Formula	Space group	Functional	Net moment [μB/atom]
RbCo2H6	Fd-3m, cubic	r²SCAN	0.1